## tetragonal Ba3Y2O6 (I4/mmm)
HSE06 results
computed least direct gap: 3.99 eV
computed band gap with spin-orbit coupling: 3.99 eV

## LaPdCuAl (R3m)
r²SCAN results
unscreened plasma energy of free electrons: 4.92 eV
least unscreened plasma energy over polarisations: 3.19 eV
lowest plasmon: 12.18 eV
plasmonic quality −ε1/ε2 at 633 nm: 0.60
sunlight absorbed by an opaque piece: 38 %
daylight through a 10 nm film: 41 %

## tetragonal Na2Li2TiS4 (I-42m)
r²SCAN results
computed least direct gap: 3.16 eV

## monoclinic potassium tetrafluoropalladate(II) (K2PdF4) (C2/m)
r²SCAN results
shear modulus: 12.8 GPa
Young's modulus: 33.8 GPa
Poisson ratio: 0.32
density: 3.61 g/cm³
hydrostatic bulk modulus: 28.9 GPa
universal anisotropy index: 1.1